Simulation summary

SrHfSeS2 (Pnma, no. 62) by the Wannier-Mott model (on r2SCAN's masses and permittivity) (remark: by the Wannier-Mott model) => calculated Eb of the optical-gap exciton 0.07 eV